Compound, System, Method, Remark, ⁷¹Ga quadrupole coupling constant (C_Q) [MHz]
InGaZnO4 in the amorphous phase, "Ga atom (bonded to 5 O; 3.39 Å from the defect) at interstitial H (charge -1; as H on metal; nearest metals Ga at 1.7 Å, Zn at 1.7 Å, Ga at 3.0 Å, In at 3.3 Å and Ga at 3.4 Å)", HSE06 on r2SCAN geometries, such values missed their lab check; a learned potential made the glass; the structure isn't a minimum in HSE06; usually not the lowest form at this charge, 25.8